Within r²SCAN+rVV10, the AuSn4(010) [Ccce]/BaTiO3(100) [P4mm] interface is found to have a closest atomic contact across the interface of 2.10 Å and an interface dipole barrier of -0.132 eV.

Within r²SCAN+rVV10, the MgAu(110) [Pm-3m]/KNdTe2(10-14) [R-3m] interface is found to have a closest atomic contact across the interface of 2.91 Å and an interface dipole barrier of 0.580 eV.

P4/mmm TiAl(101) on P21/m PbTi3O7(001) was studied in r²SCAN+rVV10, where its closest atomic contact across the interface equals 1.84 Å and its interface dipole barrier equals 1.08 eV.

Within r²SCAN+rVV10, the Cr3Si(100) [Pm-3n]/MgSe2(100) [Pa-3] interface is found to have a closest atomic contact across the interface of 2.41 Å and an interface dipole barrier of -1.02 eV.

Within r²SCAN+rVV10, Cmcm ScGe2(010) on I4/mmm Sr3Ti2O7(001) is found to have a closest atomic contact across the interface of 2.02 Å and an interface dipole barrier of 1.58 eV.

Within r²SCAN+rVV10, the Zr(0001) [P6_3/mmc]/CaNb2O6(100) [Pbcn] interface, coincidence cell 2 is found to have a closest atomic contact across the interface of 2.18 Å and an interface dipole barrier of 4.25 eV.

Within r²SCAN+rVV10, the Zn(10-10) [P6_3/mmc]/HfO2(110) [Pca2_1] interface is found to have a closest atomic contact across the interface of 1.97 Å and an interface dipole barrier of 1.23 eV.

Within r²SCAN+rVV10, the Y2BiO2(001) [I4/mmm]/Pb2ZrTiO6(100) [I4mm] [perovskite (110)] interface is found to have a closest atomic contact across the interface of 2.09 Å and an interface dipole barrier of 0.790 eV.

the CoSi2(111) [Fm-3m]/BeO(11-20) [P6_3mc] interface was studied in r²SCAN+rVV10, where its closest atomic contact across the interface equals 1.84 Å and its interface dipole barrier equals 1.60 eV.

Pm-3m ThTe(111) on Fm-3m Li2O(111) was studied in r²SCAN+rVV10, where its closest atomic contact across the interface equals 2.27 Å and its interface dipole barrier equals 2.56 eV.

Within r²SCAN+rVV10, the Sn(100) [I4_1/amd]/CuAlO2(11-20) [R-3m] interface is found to have a closest atomic contact across the interface of 2.48 Å and an interface dipole barrier of 0.196 eV.

Within r²SCAN+rVV10, the Hf3Si2(111) [P4/mbm]/YPtSb(110) [F-43m] interface is found to have a closest atomic contact across the interface of 2.42 Å and an interface dipole barrier of 0.280 eV.